| Crystal | System | Functional | Remark | Binding energy (positive if bound) relative to interstitial F 3.2 Å into the amorphous SiO2 (Fermi level at the VBM of 4H-SiC) [eV] | Binding energy (positive if bound) relative to interstitial F 3.2 Å into the amorphous SiO2 (Fermi level at mid-gap of 4H-SiC) [eV] | Binding energy (positive if bound) relative to interstitial F 3.2 Å into the amorphous SiO2 (Fermi level at the CBM of 4H-SiC) [eV] |
|---|---|---|---|---|---|---|
| O vacancy with added F near the interface of SiO2 on the polar faces of 4H-SiC | 3.1 Å from interface 1 on the amorphous SiO2 side, Si-face (0001) 4H-SiC/SiO2 interface | HSE06 | one site in one model; not checked against measurements | 5.10 | 3.39 | 0.92 |